Q: What does r²SCAN give for cubic LiRa2IO6 (space group No. 225)?
A: The enthalpy of formation is -1.93 eV per atom.